Computed values

Pt2In3Al2 (space group Immm) / r²SCAN / calculated bandgap 0.00 eV